ωB97X-D3(BJ) gives the gas-phase insertion HfI4 + SiHCl → Hf(SiHClI)I3 (remark: the bond is only partly broken in the product) a Hirshfeld charge on the Hf in the product of 0.32 e and a Hirshfeld charge on the Si in the product of 0.15 e.